DFT results

Task: estimate the optB88-vdW result for Ta3Cr3Ga2 in Pmm2.
Answer: net spin moment 0.0 μ_B/atom

Task: estimate the PBEsol result for V2ZrHf2S10 in R3m, rhombohedral.
Answer: net spin moment 0.2 μ_B/atom

Task: estimate the PBEsol result for NiFe2Mn in C2/m, monoclinic (under biaxial strain of -1% in the (001) plane) (remark: doubtful).
Answer: net spin moment 0.5 μ_B/atom

Task: estimate the mBJ result for Mn2SSe in C2/m.
Answer: net spin moment 0.0 μ_B/atom

Task: estimate the LDA+U result for CoHgOSe in P3m1, trigonal (remark: not the ground state).
Answer: net spin moment 0.7 μ_B/atom

Q: What does r2SCAN give for VCaF7 in P21/m, monoclinic?
A: The net spin moment is 0.0 μ_B/atom.

Q: What does PBEsol give for CuCo in P-6m2, hexagonal?
A: The net spin moment is 0.8 μ_B/atom.

Q: What does PBEsol give for MnFeAs in P-62m?
A: The net spin moment is 1.4 μ_B/atom.

Task: estimate the r2SCAN result for Pd2Co5Ni in P3m1, trigonal (under biaxial strain of -1.5% in the (0001) plane).
Answer: net spin moment 1.3 μ_B/atom

Task: estimate the LAK result for Ba2CeMoO6 in P4/mmm.
Answer: net spin moment 0.2 μ_B/atom

Q: What does LDA+U give for SbFeO3 in R3c, rhombohedral (under biaxial strain of -0.5% in the (0001) plane)?
A: The net spin moment is 0.0 μ_B/atom.

Task: estimate the PW91 result for NbFeCaSrO6 in F-43m, cubic.
Answer: net spin moment 0.1 μ_B/atom

Q: What does PBEsol give for Al2In2Eu in Imm2, orthorhombic?
A: The net spin moment is 1.4 μ_B/atom.

Task: estimate the HSE06 result for BaMnSb2 in I4/mmm (+3% biaxial strain in the (001) plane).
Answer: net spin moment 0.0 μ_B/atom

Q: What does PBEsol give for Sn2CoRu in P6/mmm, hexagonal?
A: The net spin moment is 0.2 μ_B/atom.

Task: estimate the PBE+U result for MnCrSr3O7 in Aea2, orthorhombic.
Answer: net spin moment 0.0 μ_B/atom

Q: What does RPBE give for B1 erbium monoantimonide (biaxially strained by +2% in the (111) plane, cell otherwise fixed)?
A: The net spin moment is 1.4 μ_B/atom.

Task: estimate the PBE+U result for rock-salt manganous oxide in Fm-3m, cubic (remark: not the ground state).
Answer: net spin moment 2.5 μ_B/atom

Q: What does LDA give for WCoSr2S6 in Fm-3m, cubic (pressurized to 8 GPa)?
A: The net spin moment is 0.1 μ_B/atom.

Q: What does PBEsol give for Ni3Pt3FeTi in P-4m2, tetragonal?
A: The net spin moment is 0.7 μ_B/atom.

Q: What does PBEsol give for Ni2Fe3Cr3C2 in P-4m2, tetragonal (+1.6% [110] uniaxial strain, lateral dimensions fixed) (remark: doubtful)?
A: The net spin moment is 0.6 μ_B/atom.

Q: What does PBEsol give for SnNiCuPd in F-43m, cubic (fixed AgCuNiSn cell)?
A: The net spin moment is 0.0 μ_B/atom.

Task: estimate the PBE+U result for GaCrO3 in R32, rhombohedral (under biaxial strain of +2.25% in the (0001) plane).
Answer: net spin moment 0.0 μ_B/atom

Task: estimate the PBE result for RhCoCuNi in Pmm2 (Pmm2 order with 50% unlike pairs).
Answer: net spin moment 0.8 μ_B/atom